First-principles data

LDA predicts that a sheet of InGa5Te4S2 [Cm] (3 layers) (remark: doubtful) has an IP of 5.44 eV.
PBEsol predicts that a (112̄0) slab of LaMnSbO₆ [#149] (10.2 Å film) has an IP of 5.67 eV.
sX-LDA gives a (100) slab of Ba₂Sr₂P₂O [#139] (9.6 Å film) an IP of 2.52 eV.
LDA gives a (001) slab of orthorhombic TlO₄Cl (7.5 Å film) an IP of 7.47 eV.
r2SCAN gives a 2D form of ScBiTe₃ [#160] (2 layers) (remark: doubtful) an IP of 6.16 eV.
HSE06 gives a (010) slab of AgAlS₂ (silver thioaluminate) [#33] (7.9 Å film) an IP of 6.79 eV.
LDA gives a (100) slab of BiCoO₃ (bismuth cobaltate) [#62] (10.9 Å film) an IP of 5.07 eV.
vdW-DF2 predicts that a slab model of the (110) surface of LiCaCoH₆ (about 9 Å thick, with F for the outermost H) has an IP of 5.68 eV.
HSEsol gives a (110) slab of Pb₄SnTe₅ [#139] (9.6 Å film) an IP of 4.72 eV.
MS1 gives a (010) slab of CaCuBi [#62] (11.5 Å film) an IP of 3.43 eV.
WC predicts that a (112̄0) slab of InGaNAs [#156] (7.5 Å film) has an IP of 5.09 eV.
HISS predicts that the (001) surface of Sc2Te3 [Fddd] (18.2 Å film) has an IP of 5.47 eV.
HSE06 gives the (100) surface of GaB2As2Sb [Imm2] (3.5 Å film) an IP of 5.37 eV.
optB86b-vdW predicts that a sheet of MgPSe3 [R-3] (1 layer) has an IP of 6.04 eV.
r2SCAN+D3(BJ) predicts that a sheet of TlAu3O6 [C2/m] (2 layers) has an IP of 6.86 eV.
HSE06 gives a (101̄0) slab of YbCuBi [#186] (4.0 Å film) an IP of 4.02 eV.